Calculated properties

* trivanadium heptaoxide in No. 59, nitrogen substitutional on oxygen (N(O)) (site 1 of 3), 1 in every 28 substituted: rVV10 (remark: doubtful: the moment doesn't fit the electron count, so bands are partly filled on this k-mesh) theoretical widest gap near the Fermi level 0.949 eV, theoretical gap between filled and empty levels 0.000 eV
* GdCuO2 in P63/mmc, Eu substituting for Gd, 1 in 8: DFT (PBEsol) theoretical widest gap near the Fermi level 1.752 eV, theoretical gap between filled and empty levels 0.000 eV
* RbBrCl2 in No. 166: hybrid DFT (HSE06) theoretical widest gap near the Fermi level 3.623 eV, theoretical gap between filled and empty levels 3.623 eV
* CuYBaTe3 in No. 63: hybrid DFT (HSE06) theoretical widest gap near the Fermi level 1.226 eV, theoretical gap between filled and empty levels 1.226 eV
* ScSr2SbO6 in No. 87, lutetium substitutional on strontium (LuSr), 1 in every 8 substituted: DFT (r2SCAN) theoretical widest gap near the Fermi level 4.274 eV, theoretical gap between filled and empty levels 0.000 eV
* ScAgTe2 in P-3m1: M05 theoretical widest gap near the Fermi level 1.531 eV, theoretical gap between filled and empty levels 1.531 eV
* Li2NaAsO4 in No. 31, nitrogen substitutional on oxygen (NO) (site 2 of 3), 1 in every 16 substituted: DFT (PBEsol) (remark: doubtful) theoretical widest gap near the Fermi level 2.514 eV
* GaInAsSb in No. 115, neutral antisite gallium on the indium sublattice (GaIn), 32 atoms per supercell: SCAN0 theoretical widest gap near the Fermi level 0.757 eV, theoretical gap between filled and empty levels 0.757 eV
* quartz (silicon(IV) oxide) in No. 154, iridium substitutional on silicon (IrSi), 1 in every 9 substituted: B3PW91 theoretical widest gap near the Fermi level 2.615 eV, theoretical gap between filled and empty levels 2.615 eV, net spin moment of the cell 1 μB, largest spin moment on one atom 0.633 μB; vs measured: undoped SiO2 (quartz, P3121): band gap 9.0 eV (approximate)
* aluminum orthoniobate in No. 3: hybrid DFT (HSE06) theoretical widest gap near the Fermi level 4.775 eV, theoretical gap between filled and empty levels 4.775 eV
* Cs4HCl2Br in No. 10, rubidium substitutional on cesium (RbCs) (next to 2 Br, 3 Cl and 1 H), 1 in every 16 substituted: hybrid DFT (HSE06) theoretical widest gap near the Fermi level 4.228 eV, theoretical gap between filled and empty levels 4.228 eV
* SnAg2SiTe4 in No. 42, neutral interstitial tin (Sn(i)), 32 atoms per supercell: RS-DDH theoretical widest gap near the Fermi level 0.666 eV, theoretical gap between filled and empty levels 0.666 eV
* Cd8S3Se5 in No. 156: DFT-LDA theoretical widest gap near the Fermi level 0.392 eV, theoretical gap between filled and empty levels 0.392 eV
* CuKS in No. 62: MS0 theoretical widest gap near the Fermi level 2.022 eV, theoretical gap between filled and empty levels 2.022 eV
* BaCN2 in R-3c: DFT-LDA theoretical widest gap near the Fermi level 2.752 eV, theoretical gap between filled and empty levels 2.752 eV
* In2Al3As4Sb in I-4m2, S substituting for As (site 2 of 2), 1 in 12: hybrid DFT (HSE06) theoretical widest gap near the Fermi level 1.111 eV, theoretical gap between filled and empty levels 0.000 eV